When Li4B3C5 (Pmm2, orthorhombic) is calculated with GGA-PBEsol, the magnetization M is 0.00 Bohr magnetons per atom.
When Sn2BiSb4 (R-3m, rhombohedral) is calculated with r²SCAN, the magnetization M is 0.00 Bohr magnetons per atom.
When Li4CuZnSi2 (P-4m2, tetragonal) is calculated with r²SCAN, the magnetization M is 0.00 Bohr magnetons per atom.
We ran HSE06 on LaZnPO (R-3m, rhombohedral) and found that its magnetization M is 0.00 Bohr magnetons per atom.
We ran r²SCAN+U on SrV4O9 (P4/n) (remark: the magnetic order is undecided) and found that its magnetization M is 0.00 Bohr magnetons per atom.
When osmium diantimonide (Pnnm, orthorhombic) is calculated with r²SCAN, the magnetization M is 0.00 Bohr magnetons per atom.
We ran r²SCAN+D4 on Sc2HfC2 (P-3m1) (remark: the magnetic order is undecided) and found that its magnetization M is 0.07 Bohr magnetons per atom.
When Ba3O2 (P4/nmm, tetragonal) is calculated with r²SCAN+rVV10 (remark: the magnetic order is undecided), the magnetization M is 0.03 Bohr magnetons per atom.
We ran r²SCAN on HfRuP (P4/nmm, tetragonal) and found that its magnetization M is 0.00 Bohr magnetons per atom.
When TiMoSi4 (P4/mmm, tetragonal) is calculated with GGA-PBEsol, the magnetization M is 0.00 Bohr magnetons per atom.
We ran r²SCAN on thorium nitride fluoride (R-3m, rhombohedral) and found that its magnetization M is 0.00 Bohr magnetons per atom.
When ZrNb2WO10 (P1, triclinic) is calculated with r²SCAN, the magnetization M is 0.00 Bohr magnetons per atom.
When Pt2HfO6 (C2/m, monoclinic) is calculated with HSE06, the magnetization M is 0.00 Bohr magnetons per atom.
When LiSc2VB4N2 (R-3m) is calculated with r²SCAN, the magnetization M is 0.00 Bohr magnetons per atom.
We ran GGA-PBEsol on Ti3Ni2Al (Fd-3m) and found that its magnetization M is 0.00 Bohr magnetons per atom.
We ran r²SCAN on Ta2OsC3 (P-62m, hexagonal) and found that its magnetization M is 0.00 Bohr magnetons per atom.
When CaTi(BO3)2 (R-3, rhombohedral) is calculated with HSE06, the magnetization M is 0.00 Bohr magnetons per atom.
We ran r²SCAN+D4 on Ga4HfSe6 (R-3m, rhombohedral) and found that its magnetization M is 0.00 Bohr magnetons per atom.
We ran r²SCAN on ErInO3 (P63cm, hexagonal) (remark: 4f moments left out) and found that its magnetization M is 0.00 Bohr magnetons per atom.
We ran r²SCAN+rVV10 on Nd10Bi5O11 (I4/m) (remark: 4f moments left out; the magnetic order is undecided) and found that its magnetization M is 0.03 Bohr magnetons per atom.
We ran r²SCAN on Na3C6S (Pmmn, orthorhombic) and found that its magnetization M is 0.00 Bohr magnetons per atom.
We ran r²SCAN on LuPd2Ag2 (C2/m) and found that its magnetization M is 0.00 Bohr magnetons per atom.
We ran HSEsol on zinc sulfide (P42/mnm, tetragonal) and found that its magnetization M is 0.00 Bohr magnetons per atom.
When YTa2NbO6 (Cm) is calculated with r²SCAN, the magnetization M is 0.00 Bohr magnetons per atom.